r2SCAN predicts that Ga₃AlN₂P₂ [Cmm2, #35] has an energy of formation of -0.47 eV per atom.
HSE06 gives Nb₂Ti₃Mn [R3̄m, #166] an energy of formation of 0.21 eV per atom.
r2SCAN+SOC gives CdLaZnIn₂ [I4̄m2, #119] an energy of formation of -0.43 eV per atom.
PBEsol gives La₄Zn₂O [I4/mmm, #139] an energy of formation of -0.93 eV per atom.
PET-MAD-S 1.6 (machine-learned potential) gives Ta₃N [P6̄m2, #187] an energy of formation of -0.53 eV per atom.
MS1 gives MoNi [Pmma] an energy of formation of 0.01 eV per atom.
MACE-MPA-0+D3(BJ) (machine-learned potential) gives NaCa₂AsO [P4/mmm, #123] an energy of formation of -1.81 eV per atom.
LDA gives In2S3 [R-3c] an energy of formation of -0.68 eV per atom. As measured, In2S3 (I41/amd) has a formation enthalpy of -355.6 kJ/mol, or -0.7371 eV/atom (298 K).